Simulation summary

PBEsol run on Ti₈Mn₂Co₅Rh (space group I4/mmm, #139) finished: volumetric mass density = 7.193 g/cm^3, average nearest-neighbor distance = 2.526 angstrom, lattice parameter a = 4.195 angstrom, c lattice constant = 23.36 angstrom, mean bond length at the Rh site for 14-fold coordination = 2.749 angstrom, mean bond length at the Co site for 14-fold coordination = 2.727 angstrom
r2SCAN run on Mn7As4 (space group P-6m2) finished: volumetric mass density = 6.942 g/cm^3, average nearest-neighbor distance = 2.477 angstrom, lattice parameter a = 7.280 angstrom, c lattice constant = 3.566 angstrom, mean bond length at the As site for 8-fold coordination = 2.558 angstrom
PBEsol run on In₃AlGaP₅ (space group Pm, #6) finished: volumetric mass density = 4.252 g/cm^3, average nearest-neighbor distance = 2.429 angstrom, lattice parameter a = 6.982 angstrom, b = 4.044 angstrom, c lattice constant = 16.65 angstrom, cell angle beta (conventional cell) = 97.95 degrees
r2SCAN run on LaY₅P₆ (space group C2/m, #12) finished: volumetric mass density = 4.482 g/cm^3, average nearest-neighbor distance = 2.837 angstrom, lattice parameter a = 7.041 angstrom, b = 12.20 angstrom, c lattice constant = 7.041 angstrom, cell angle beta (conventional cell) = 109.5 degrees
HSE06+D3 run on CaMgP₂Te₆ (space group R3, #146) finished: volumetric mass density = 4.642 g/cm^3, average nearest-neighbor distance = 2.526 angstrom, lattice parameter a = 7.117 angstrom, c lattice constant = 21.82 angstrom, mean nearest-neighbour distance of Te = 2.442 angstrom
HSE06 run on Ti₃SiO₈ (space group P3m1, #156) finished: volumetric mass density = 1.881 g/cm^3, average nearest-neighbor distance = 1.718 angstrom, lattice parameter a = 5.694 angstrom, c lattice constant = 9.423 angstrom, mean bond length at the Si site for 4-fold coordination = 1.628 angstrom, mean bond length at the Ti site for 4-fold coordination = 1.794 angstrom
HSE06 run on La₃YNi₄O₁₀ (space group Pm, #6) finished: volumetric mass density = 6.554 g/cm^3, average nearest-neighbor distance = 2.023 angstrom, lattice parameter a = 6.487 angstrom, b = 5.349 angstrom, c lattice constant = 6.575 angstrom, cell angle beta (conventional cell) = 91.27 degrees
r2SCAN run on Ti2TaMoCo12 (space group Fmm2) (remark: doubtful) finished: volumetric mass density = 9.421 g/cm^3, average nearest-neighbor distance = 2.424 angstrom, lattice parameter a = 8.334 angstrom, b = 9.866 angstrom, c lattice constant = 9.259 angstrom, mean bond length at the Mo site for 12-fold coordination = 2.584 angstrom
PBEsol run on Li₄SO (space group P4/mmm, #123) finished: volumetric mass density = 1.839 g/cm^3, average nearest-neighbor distance = 2.172 angstrom, mean bond length at the S site for 8-fold coordination = 2.333 angstrom, mean bond length at the O site for 8-fold coordination = 2.140 angstrom
r2SCAN run on HfTiZr₂O₂ (space group Pm, #6) finished: volumetric mass density = 8.173 g/cm^3, average nearest-neighbor distance = 2.245 angstrom, mean bond length at the Hf site for 3-fold coordination = 2.267 angstrom, mean bond length at the Ti site for 3-fold coordination = 2.201 angstrom
HSE06 run on BaMgLaBiO₅ (space group Imm2, #44) finished: volumetric mass density = 7.193 g/cm^3, average nearest-neighbor distance = 2.269 angstrom, lattice parameter a = 3.853 angstrom, b = 5.974 angstrom, c lattice constant = 11.82 angstrom, mean bond length at the La site for 7-fold coordination = 2.474 angstrom
PBEsol run on Sc4Hf4CoIr3Cu4 (space group P-43m) finished: volumetric mass density = 11.35 g/cm^3, average nearest-neighbor distance = 2.752 angstrom, lattice parameter a = 6.391 angstrom, mean bond length at the Ir site for 8-fold coordination = 2.777 angstrom, mean bond length at the Co site for 8-fold coordination = 2.737 angstrom